formula & functional & remark & result \\
\hline
C/1H-WS$_2$ (one C atom, free-standing monolayer, one top-side V_S) & rev-vdW-DF2 on r2SCAN+rVV10 geometries & barely checked against measurements & lowest-energy-site energy relative to adsorption on the pristine layer -5.29 eV \\
single Cl atom on freestanding graphene with one C monovacancy & HSE06-D3(BJ) on r2SCAN+rVV10 geometries & r2SCAN+rVV10 missed the one such barrier measured; partly strain, at r2SCAN+rVV10's lattice constant & TS energy for passing through the layer relative to the pristine-layer adatom 1.64 eV \\
single F atom on free-standing graphene with a six-atom, one-ring hole whose 6 edge atoms are each terminated by one H & rev-vdW-DF2 on r2SCAN+rVV10 geometries & barely checked against measurements & lowest-energy-site energy relative to adsorption on the pristine layer -1.10 eV \\
single C atom on freestanding 1L h-BN with one V_B defect & rev-vdW-DF2 on r2SCAN+rVV10 geometries & r2SCAN+rVV10 missed the one such barrier measured; partly strain, at r2SCAN+rVV10's lattice constant & TS energy for passing through the layer relative to the pristine-layer adatom -12.42 eV \\
one Ru atom on free-standing monolayer 1H-MoTe2 with O in place of one Te of the upper face & RPBE on r2SCAN+rVV10 geometries & the same calculation in r2SCAN+rVV10 missed its lab check & most favorable site energy, adatom on the perfect sheet as reference -1.34 eV \\